Relaxed structures from a DFT study of the reaction O-H* + GaMe3 → O-GaMe2* + CH4 (first ligand exchange) on hydroxylated wurtzite ZnO(10-10), with 3.0 terminal OH, 3.0 bridging OH and 3.0 H2O per nm²

They can include metastable forms and reference structures, such as a clean host or a free molecule. Learned potentials proposed many of the starting structures, and made any amorphous part.

A slab (C2GaH37O80Zn64), relaxed in r2SCAN+rVV10 with the first 88 atoms held:
184
Lattice="12.9027 0 0 0 10.3924 0 0 0 30" pbc="T T F"
H 1.854 4.167 6.003
H 8.318 4.17 6.008
H 1.847 9.373 6
H 8.319 9.37 6.008
H 6.069 4.037 6.57
H 12.515 4.037 6.569
H 6.075 9.238 6.571
H 12.517 9.236 6.568
O 1.286 4.003 6.761
O 5.088 4.026 6.765
O 7.744 4.007 6.762
O 11.533 4.026 6.764
O 1.282 9.206 6.76
O 5.092 9.226 6.764
O 7.747 9.205 6.763
O 11.533 9.224 6.76
H 4.942 3.122 7.176
H 11.389 3.121 7.174
H 4.946 8.321 7.171
H 11.388 8.32 7.169
H 1.544 2.453 7.562
H 7.999 2.456 7.565
H 1.546 7.647 7.561
H 8.002 7.651 7.565
O 4.84 1.925 8.349
O 11.291 1.925 8.347
Zn 1.596 5.087 8.326
Zn 8.048 5.091 8.327
O 4.841 7.121 8.347
O 11.292 7.121 8.347
Zn 1.595 10.286 8.326
Zn 8.048 10.287 8.33
Zn 4.858 0.016 8.387
Zn 11.307 0.016 8.384
O 1.598 1.899 8.387
O 8.049 1.902 8.389
Zn 4.857 5.212 8.388
Zn 11.308 5.212 8.388
O 1.599 7.095 8.386
O 8.051 7.097 8.39
Zn 3.285 2.573 9.286
Zn 6.37 2.577 9.334
Zn 9.738 2.574 9.289
Zn 12.822 2.575 9.333
O 3.223 4.545 9.29
O 9.675 4.546 9.292
Zn 3.287 7.769 9.285
Zn 6.372 7.772 9.333
Zn 9.739 7.77 9.288
Zn 12.823 7.772 9.332
O 3.223 9.742 9.289
O 9.676 9.742 9.292
O 0.008 4.541 9.365
O 6.46 4.542 9.366
O 0.007 9.737 9.365
O 6.46 9.737 9.367
O 3.217 1.942 11.145
O 9.669 1.943 11.146
O 3.217 7.139 11.144
O 9.669 7.139 11.147
O 0 1.941 11.18
O 6.451 1.942 11.181
Zn 0.002 5.164 11.217
Zn 3.221 5.161 11.169
Zn 6.453 5.164 11.218
Zn 9.673 5.161 11.171
O 0 7.138 11.18
O 6.451 7.138 11.181
Zn 0.001 10.359 11.217
Zn 3.221 10.357 11.169
Zn 6.452 10.36 11.218
Zn 9.673 10.357 11.171
Zn 1.617 2.58 12.08
Zn 4.825 2.575 12.082
Zn 8.068 2.58 12.08
Zn 11.278 2.576 12.082
O 1.624 4.546 12.136
O 4.824 4.545 12.131
O 8.075 4.546 12.136
O 11.277 4.545 12.132
Zn 1.617 7.776 12.079
Zn 4.826 7.771 12.081
Zn 8.068 7.777 12.08
Zn 11.279 7.772 12.082
O 1.623 9.742 12.136
O 4.824 9.74 12.131
O 8.075 9.743 12.136
O 11.276 9.74 12.132
O 1.601 1.963 13.952
O 4.842 1.961 13.957
O 8.048 1.963 13.952
O 11.292 1.959 13.956
Zn 1.614 5.192 13.988
Zn 4.842 5.179 13.988
Zn 8.055 5.19 13.991
Zn 11.288 5.184 13.981
O 1.603 7.161 13.953
O 4.843 7.153 13.957
O 8.047 7.158 13.952
O 11.289 7.156 13.954
Zn 1.612 10.387 13.989
Zn 4.842 10.38 13.984
Zn 8.058 10.387 13.989
Zn 11.29 10.38 13.984
Zn 3.22 2.59 14.878
Zn 6.449 2.582 14.919
Zn 9.666 2.582 14.876
Zn 12.901 2.577 14.909
O 0.002 4.555 14.915
O 3.22 4.562 14.914
O 6.454 4.559 14.935
O 9.672 4.555 14.902
Zn 3.225 7.774 14.883
Zn 6.447 7.774 14.923
Zn 9.663 7.78 14.875
Zn 12.898 7.78 14.899
O 3.222 9.747 14.902
O 0.003 9.757 14.926
O 6.454 9.752 14.924
O 9.672 9.753 14.905
O 3.211 1.953 16.72
O 9.662 1.962 16.725
Zn 9.745 5.188 16.747
O 3.21 7.159 16.74
O 9.663 7.153 16.722
Zn 3.311 10.383 16.746
O 6.453 1.953 16.79
O 12.894 1.969 16.79
Zn 3.315 5.197 16.766
Zn 6.375 5.195 16.801
Zn 12.828 5.184 16.764
O 6.447 7.165 16.796
O 12.892 7.156 16.775
Zn 6.388 10.372 16.786
Zn 9.748 10.389 16.752
Zn 12.83 10.391 16.783
Zn 4.82 2.62 17.697
Zn 11.263 2.635 17.7
O 1.613 4.503 17.683
O 4.832 4.521 17.728
O 8.072 4.515 17.696
O 11.286 4.546 17.731
Zn 1.619 7.728 17.701
Zn 11.262 7.834 17.68
O 1.619 9.724 17.689
O 4.836 9.737 17.733
O 8.075 9.705 17.696
O 11.285 9.739 17.733
Zn 1.624 2.488 17.754
Zn 8.069 2.508 17.761
Zn 8.071 7.694 17.768
Zn 4.822 7.825 17.764
H 1.619 5.007 18.524
H 8.135 5.069 18.519
H 1.672 10.27 18.52
H 8.122 10.261 18.519
H 4.743 0.538 18.914
H 11.183 0.549 18.918
H 11.208 5.727 18.875
H 4.739 5.778 18.979
O 1.94 1.426 19.326
O 4.6 1.442 19.324
O 8.383 1.425 19.325
O 11.033 1.453 19.324
O 8.433 6.623 19.33
O 11.097 6.631 19.31
O 4.626 6.69 19.338
O 1.642 6.702 19.38
H 3.62 1.454 19.525
H 10.049 1.462 19.515
H 10.122 6.656 19.533
H 0.807 6.775 19.859
H 1.384 1.587 20.093
H 7.809 1.585 20.079
H 7.84 6.762 20.073
H 3.342 9.319 20.356
Ga 3.225 6.799 20.628
H 3.164 4.262 20.788
C 3.219 8.661 21.222
C 3.134 5.065 21.53
H 2.282 8.932 21.713
H 4.034 8.873 21.916
H 2.216 4.954 22.111
H 3.977 4.919 22.208

A slab (C2GaH37O80Zn64), relaxed in r2SCAN+rVV10 with the first 88 atoms held:
184
Lattice="12.9027 0 0 0 10.3924 0 0 0 30" pbc="T T F"
H 1.854 4.167 6.003
H 8.318 4.17 6.008
H 1.847 9.373 6
H 8.319 9.37 6.008
H 6.069 4.037 6.57
H 12.515 4.037 6.569
H 6.075 9.238 6.571
H 12.517 9.236 6.568
O 1.286 4.003 6.761
O 5.088 4.026 6.765
O 7.744 4.007 6.762
O 11.533 4.026 6.764
O 1.282 9.206 6.76
O 5.092 9.226 6.764
O 7.747 9.205 6.763
O 11.533 9.224 6.76
H 4.942 3.122 7.176
H 11.389 3.121 7.174
H 4.946 8.321 7.171
H 11.388 8.32 7.169
H 1.544 2.453 7.562
H 7.999 2.456 7.565
H 1.546 7.647 7.561
H 8.002 7.651 7.565
O 4.84 1.925 8.349
O 11.291 1.925 8.347
Zn 1.596 5.087 8.326
Zn 8.048 5.091 8.327
O 4.841 7.121 8.347
O 11.292 7.121 8.347
Zn 1.595 10.286 8.326
Zn 8.048 10.287 8.33
Zn 4.858 0.016 8.387
Zn 11.307 0.016 8.384
O 1.598 1.899 8.387
O 8.049 1.902 8.389
Zn 4.857 5.212 8.388
Zn 11.308 5.212 8.388
O 1.599 7.095 8.386
O 8.051 7.097 8.39
Zn 3.285 2.573 9.286
Zn 6.37 2.577 9.334
Zn 9.738 2.574 9.289
Zn 12.822 2.575 9.333
O 3.223 4.545 9.29
O 9.675 4.546 9.292
Zn 3.287 7.769 9.285
Zn 6.372 7.772 9.333
Zn 9.739 7.77 9.288
Zn 12.823 7.772 9.332
O 3.223 9.742 9.289
O 9.676 9.742 9.292
O 0.008 4.541 9.365
O 6.46 4.542 9.366
O 0.007 9.737 9.365
O 6.46 9.737 9.367
O 3.217 1.942 11.145
O 9.669 1.943 11.146
O 3.217 7.139 11.144
O 9.669 7.139 11.147
O 0 1.941 11.18
O 6.451 1.942 11.181
Zn 0.002 5.164 11.217
Zn 3.221 5.161 11.169
Zn 6.453 5.164 11.218
Zn 9.673 5.161 11.171
O 0 7.138 11.18
O 6.451 7.138 11.181
Zn 0.001 10.359 11.217
Zn 3.221 10.357 11.169
Zn 6.452 10.36 11.218
Zn 9.673 10.357 11.171
Zn 1.617 2.58 12.08
Zn 4.825 2.575 12.082
Zn 8.068 2.58 12.08
Zn 11.278 2.576 12.082
O 1.624 4.546 12.136
O 4.824 4.545 12.131
O 8.075 4.546 12.136
O 11.277 4.545 12.132
Zn 1.617 7.776 12.079
Zn 4.826 7.771 12.081
Zn 8.068 7.777 12.08
Zn 11.279 7.772 12.082
O 1.623 9.742 12.136
O 4.824 9.74 12.131
O 8.075 9.743 12.136
O 11.276 9.74 12.132
O 1.608 7.15 13.944
O 11.278 7.159 13.949
O 1.609 1.962 13.95
O 4.842 1.958 13.957
O 8.041 1.966 13.956
O 11.291 1.961 13.956
Zn 1.62 5.179 13.991
Zn 4.836 5.183 13.993
Zn 8.048 5.192 13.984
Zn 11.291 5.191 13.976
O 4.852 7.157 13.963
O 8.05 7.162 13.961
Zn 1.625 10.387 13.989
Zn 4.838 10.376 13.988
Zn 8.048 10.389 13.988
Zn 11.292 10.383 13.981
Zn 0.008 2.575 14.907
Zn 3.22 2.595 14.89
Zn 6.439 2.581 14.924
Zn 9.665 2.575 14.867
O 12.89 4.549 14.901
O 3.229 4.565 14.92
O 6.456 4.561 14.941
O 9.672 4.551 14.898
Zn 3.22 7.758 14.891
Zn 6.452 7.777 14.934
Zn 9.668 7.797 14.878
Zn 12.901 7.786 14.873
O 3.227 9.734 14.907
O 0.005 9.76 14.911
O 6.453 9.756 14.94
O 9.667 9.766 14.903
Zn 3.304 0.001 16.75
O 3.218 1.953 16.726
O 9.655 1.972 16.728
Zn 0.105 5.19 16.747
Zn 9.674 5.236 16.698
O 3.202 7.14 16.746
O 9.677 7.174 16.735
O 12.894 7.155 16.725
O 6.442 1.97 16.807
O 12.897 1.959 16.78
Zn 3.201 5.138 16.823
Zn 6.365 5.193 16.799
O 6.464 7.165 16.822
Zn 6.378 10.386 16.8
Zn 9.745 10.383 16.751
Zn 12.848 10.381 16.773
Zn 11.281 2.529 17.682
Zn 4.799 2.64 17.711
O 1.598 4.511 17.725
O 8.08 4.53 17.703
O 11.283 4.514 17.666
Zn 1.6 7.731 17.709
Zn 4.805 7.82 17.688
Zn 11.299 7.828 17.693
O 1.622 9.712 17.677
O 4.832 9.727 17.742
O 8.072 9.713 17.709
O 11.287 9.746 17.721
Zn 8.061 2.523 17.767
Zn 1.629 2.595 17.777
O 4.826 4.554 17.756
Zn 8.093 7.705 17.808
H 8.155 5.109 18.52
H 11.317 5.078 18.48
H 1.669 10.3 18.491
H 8.125 10.271 18.528
H 4.72 0.544 18.922
H 11.177 0.53 18.95
H 4.666 5.686 18.865
H 1.528 5.742 18.962
O 1.901 1.376 19.269
O 4.557 1.444 19.329
O 8.392 1.447 19.334
O 11.023 1.44 19.344
O 4.555 6.596 19.316
O 8.479 6.585 19.324
O 11.367 6.647 19.287
O 1.491 6.659 19.348
H 3.568 1.441 19.495
H 10.033 1.456 19.524
H 3.624 6.63 19.601
H 10.46 6.647 19.653
H 1.337 1.499 20.037
H 12.818 9.359 20.032
H 7.829 1.609 20.095
H 7.901 6.71 20.083
Ga 12.886 6.871 20.559
H 12.797 4.368 20.98
C 0.019 8.786 20.958
H 0.96 9.074 21.432
C 12.82 5.242 21.637
H 12.105 9.083 21.618
H 0.794 5.153 22.282
H 11.931 5.209 22.27

A slab (C2GaH37O80Zn64), relaxed in r2SCAN+rVV10 with the first 88 atoms held:
184
Lattice="12.9027 0 0 0 10.3924 0 0 0 30" pbc="T T F"
H 1.854 4.167 6.003
H 8.318 4.17 6.008
H 1.847 9.373 6
H 8.319 9.37 6.009
H 6.069 4.037 6.57
H 12.515 4.037 6.569
H 6.075 9.238 6.571
H 12.516 9.236 6.568
O 1.286 4.004 6.761
O 5.088 4.026 6.765
O 7.744 4.007 6.762
O 11.533 4.026 6.764
O 1.282 9.206 6.76
O 5.092 9.226 6.764
O 7.748 9.205 6.763
O 11.533 9.224 6.76
H 4.942 3.122 7.176
H 11.389 3.121 7.174
H 4.946 8.321 7.171
H 11.388 8.32 7.169
H 1.544 2.453 7.562
H 7.999 2.456 7.565
H 1.546 7.647 7.561
H 8.002 7.651 7.565
O 4.84 1.925 8.349
O 11.291 1.925 8.347
Zn 1.596 5.087 8.326
Zn 8.048 5.091 8.327
O 4.842 7.121 8.347
O 11.292 7.121 8.347
Zn 1.596 10.286 8.326
Zn 8.048 10.287 8.33
Zn 4.858 0.016 8.388
Zn 11.308 0.016 8.384
O 1.598 1.9 8.387
O 8.049 1.902 8.39
Zn 4.858 5.212 8.388
Zn 11.308 5.212 8.388
O 1.599 7.095 8.386
O 8.051 7.097 8.39
Zn 3.285 2.573 9.286
Zn 6.37 2.577 9.334
Zn 9.738 2.574 9.288
Zn 12.822 2.575 9.333
O 3.223 4.545 9.29
O 9.675 4.546 9.292
Zn 3.287 7.769 9.285
Zn 6.372 7.772 9.333
Zn 9.739 7.77 9.288
Zn 12.823 7.772 9.332
O 3.223 9.742 9.289
O 9.676 9.742 9.292
O 0.008 4.541 9.365
O 6.46 4.542 9.366
O 0.007 9.737 9.365
O 6.46 9.737 9.367
O 3.217 1.942 11.145
O 9.669 1.943 11.146
O 3.217 7.139 11.144
O 9.669 7.139 11.147
O 0 1.941 11.18
O 6.451 1.942 11.182
Zn 0.002 5.164 11.217
Zn 3.221 5.161 11.169
Zn 6.453 5.164 11.218
Zn 9.673 5.161 11.171
O 0 7.138 11.18
O 6.451 7.138 11.181
Zn 0.001 10.359 11.217
Zn 3.221 10.357 11.169
Zn 6.452 10.36 11.218
Zn 9.673 10.357 11.171
Zn 1.617 2.58 12.08
Zn 4.825 2.576 12.082
Zn 8.068 2.58 12.08
Zn 11.278 2.576 12.082
O 1.624 4.546 12.136
O 4.824 4.545 12.131
O 8.075 4.546 12.136
O 11.277 4.545 12.132
Zn 1.617 7.776 12.079
Zn 4.826 7.771 12.081
Zn 8.068 7.777 12.08
Zn 11.279 7.772 12.082
O 1.624 9.742 12.136
O 4.824 9.74 12.131
O 8.075 9.743 12.136
O 11.276 9.74 12.132
O 1.602 1.963 13.952
O 4.842 1.961 13.957
O 8.048 1.963 13.952
O 11.292 1.959 13.955
Zn 1.614 5.192 13.988
Zn 4.842 5.179 13.988
Zn 8.054 5.19 13.991
Zn 11.288 5.184 13.982
O 1.603 7.16 13.952
O 4.843 7.152 13.956
O 8.046 7.158 13.951
O 11.289 7.155 13.954
Zn 1.613 10.386 13.989
Zn 4.842 10.381 13.984
Zn 8.058 10.386 13.989
Zn 11.289 10.38 13.984
Zn 3.22 2.59 14.878
Zn 6.449 2.582 14.92
Zn 9.666 2.582 14.876
Zn 12.901 2.577 14.909
O 0.002 4.554 14.915
O 3.22 4.563 14.914
O 6.454 4.559 14.936
O 9.671 4.555 14.902
Zn 3.225 7.774 14.882
Zn 6.446 7.773 14.924
Zn 9.662 7.78 14.874
Zn 12.898 7.781 14.897
O 3.223 9.746 14.901
O 0.003 9.757 14.924
O 6.453 9.752 14.925
O 9.672 9.753 14.905
O 3.212 1.953 16.72
O 9.662 1.962 16.725
Zn 9.744 5.189 16.747
O 3.21 7.158 16.739
O 9.663 7.153 16.721
Zn 3.312 10.384 16.745
O 6.452 1.953 16.79
O 12.893 1.969 16.789
Zn 3.315 5.196 16.768
Zn 6.374 5.195 16.802
Zn 12.828 5.184 16.763
O 6.446 7.165 16.797
O 12.892 7.155 16.772
Zn 6.388 10.373 16.787
Zn 9.748 10.389 16.752
Zn 12.829 10.391 16.781
Zn 4.82 2.619 17.7
Zn 11.263 2.635 17.7
O 1.612 4.502 17.683
O 4.832 4.52 17.73
O 8.071 4.515 17.697
O 11.286 4.546 17.73
Zn 1.618 7.728 17.699
Zn 11.263 7.833 17.679
O 1.618 9.724 17.684
O 4.836 9.738 17.734
O 8.075 9.704 17.696
O 11.285 9.739 17.732
Zn 1.623 2.486 17.755
Zn 8.069 2.507 17.762
Zn 8.071 7.693 17.768
Zn 4.821 7.826 17.765
H 1.616 5.004 18.526
H 8.136 5.068 18.52
H 1.671 10.269 18.515
H 8.122 10.258 18.519
H 4.743 0.532 18.911
H 11.183 0.549 18.918
H 11.211 5.727 18.873
H 4.734 5.779 18.98
O 1.937 1.421 19.325
O 4.602 1.437 19.324
O 8.384 1.428 19.327
O 11.034 1.453 19.324
O 8.438 6.625 19.33
O 11.101 6.631 19.308
O 4.618 6.692 19.339
O 1.635 6.709 19.38
H 3.623 1.45 19.527
H 10.051 1.463 19.517
H 10.126 6.657 19.532
H 0.799 6.786 19.857
H 1.379 1.582 20.09
H 7.81 1.588 20.08
H 7.85 6.769 20.077
H 3.245 9.322 20.402
Ga 3.217 6.789 20.629
H 3.205 4.248 20.761
C 3.217 8.64 21.256
C 3.115 5.043 21.508
H 2.325 8.874 21.841
H 4.089 8.853 21.876
H 2.166 4.909 22.031
H 3.918 4.905 22.234

A slab (C2GaH37O80Zn64), relaxed in r2SCAN+rVV10 with the first 88 atoms held:
184
Lattice="12.9027 0 0 0 10.3924 0 0 0 30" pbc="T T F"
H 1.854 4.167 6.003
H 8.318 4.17 6.008
H 1.847 9.373 6
H 8.319 9.37 6.008
H 6.069 4.037 6.57
H 12.515 4.037 6.569
H 6.075 9.238 6.571
H 12.517 9.236 6.568
O 1.286 4.003 6.761
O 5.088 4.026 6.765
O 7.744 4.007 6.762
O 11.533 4.026 6.764
O 1.282 9.206 6.76
O 5.092 9.226 6.764
O 7.747 9.205 6.763
O 11.533 9.224 6.76
H 4.942 3.122 7.176
H 11.389 3.121 7.174
H 4.946 8.321 7.171
H 11.388 8.32 7.169
H 1.544 2.453 7.562
H 7.999 2.456 7.565
H 1.546 7.647 7.561
H 8.002 7.651 7.565
O 4.84 1.925 8.349
O 11.291 1.925 8.347
Zn 1.596 5.087 8.326
Zn 8.048 5.091 8.327
O 4.841 7.121 8.347
O 11.292 7.121 8.347
Zn 1.595 10.286 8.326
Zn 8.048 10.287 8.33
Zn 4.858 0.016 8.387
Zn 11.307 0.016 8.384
O 1.598 1.899 8.387
O 8.049 1.902 8.389
Zn 4.857 5.212 8.388
Zn 11.308 5.212 8.388
O 1.599 7.095 8.386
O 8.051 7.097 8.39
Zn 3.285 2.573 9.286
Zn 6.37 2.577 9.334
Zn 9.738 2.574 9.289
Zn 12.822 2.575 9.333
O 3.223 4.545 9.29
O 9.675 4.546 9.292
Zn 3.287 7.769 9.285
Zn 6.372 7.772 9.333
Zn 9.739 7.77 9.288
Zn 12.823 7.772 9.332
O 3.223 9.742 9.289
O 9.676 9.742 9.292
O 0.008 4.541 9.365
O 6.46 4.542 9.366
O 0.007 9.737 9.365
O 6.46 9.737 9.367
O 3.217 1.942 11.145
O 9.669 1.943 11.146
O 3.217 7.139 11.144
O 9.669 7.139 11.147
O 0 1.941 11.18
O 6.451 1.942 11.181
Zn 0.002 5.164 11.217
Zn 3.221 5.161 11.169
Zn 6.453 5.164 11.218
Zn 9.673 5.161 11.171
O 0 7.138 11.18
O 6.451 7.138 11.181
Zn 0.001 10.359 11.217
Zn 3.221 10.357 11.169
Zn 6.452 10.36 11.218
Zn 9.673 10.357 11.171
Zn 1.617 2.58 12.08
Zn 4.825 2.575 12.082
Zn 8.068 2.58 12.08
Zn 11.278 2.576 12.082
O 1.624 4.546 12.136
O 4.824 4.545 12.131
O 8.075 4.546 12.136
O 11.277 4.545 12.132
Zn 1.617 7.776 12.079
Zn 4.826 7.771 12.081
Zn 8.068 7.777 12.08
Zn 11.279 7.772 12.082
O 1.623 9.742 12.136
O 4.824 9.74 12.131
O 8.075 9.743 12.136
O 11.276 9.74 12.132
O 1.601 1.963 13.952
O 4.842 1.961 13.957
O 8.048 1.963 13.952
O 11.292 1.959 13.956
Zn 1.614 5.192 13.988
Zn 4.842 5.179 13.988
Zn 8.055 5.19 13.991
Zn 11.288 5.184 13.981
O 1.603 7.161 13.953
O 4.843 7.152 13.956
O 8.046 7.159 13.952
O 11.289 7.155 13.954
Zn 1.612 10.386 13.989
Zn 4.841 10.38 13.984
Zn 8.057 10.386 13.99
Zn 11.289 10.38 13.984
Zn 3.22 2.59 14.878
Zn 6.449 2.582 14.92
Zn 9.666 2.582 14.876
Zn 12.901 2.577 14.909
O 0.002 4.555 14.915
O 3.22 4.563 14.914
O 6.454 4.559 14.936
O 9.672 4.555 14.902
Zn 3.225 7.774 14.882
Zn 6.446 7.774 14.924
Zn 9.662 7.78 14.875
Zn 12.898 7.78 14.897
O 3.222 9.747 14.902
O 0.002 9.757 14.925
O 6.453 9.752 14.925
O 9.672 9.752 14.905
O 3.212 1.953 16.72
O 9.662 1.962 16.725
Zn 9.745 5.188 16.747
O 3.21 7.158 16.739
O 9.661 7.152 16.722
Zn 3.313 10.384 16.745
O 6.452 1.953 16.791
O 12.894 1.969 16.79
Zn 3.315 5.196 16.767
Zn 6.375 5.195 16.801
Zn 12.827 5.184 16.763
O 6.446 7.166 16.798
O 12.891 7.156 16.773
Zn 6.388 10.372 16.787
Zn 9.748 10.389 16.751
Zn 12.83 10.391 16.782
Zn 4.82 2.62 17.699
Zn 11.264 2.634 17.701
O 1.612 4.503 17.682
O 4.832 4.521 17.729
O 8.071 4.515 17.697
O 11.287 4.546 17.731
Zn 1.618 7.727 17.698
Zn 11.261 7.833 17.68
O 1.619 9.723 17.687
O 4.835 9.737 17.734
O 8.075 9.705 17.697
O 11.285 9.739 17.732
Zn 1.624 2.488 17.754
Zn 8.069 2.508 17.762
Zn 8.07 7.695 17.768
Zn 4.82 7.826 17.765
H 1.616 5.006 18.524
H 8.135 5.069 18.52
H 1.672 10.266 18.518
H 8.123 10.261 18.519
H 4.742 0.54 18.919
H 11.183 0.55 18.92
H 11.206 5.732 18.88
H 4.736 5.779 18.978
O 1.943 1.427 19.327
O 4.597 1.445 19.327
O 8.384 1.425 19.326
O 11.032 1.453 19.325
O 8.434 6.624 19.33
O 11.092 6.635 19.312
O 4.62 6.691 19.339
O 1.635 6.703 19.377
H 3.616 1.457 19.525
H 10.048 1.462 19.516
H 10.114 6.659 19.53
H 0.801 6.783 19.856
H 1.39 1.592 20.096
H 7.811 1.584 20.08
H 7.845 6.766 20.076
H 3.327 9.31 20.404
Ga 3.217 6.781 20.628
H 3.214 4.242 20.748
C 3.203 8.633 21.254
C 3.12 5.032 21.499
H 2.264 8.888 21.749
H 2.17 4.892 22.02
H 4.016 8.833 21.955
H 3.922 4.894 22.226
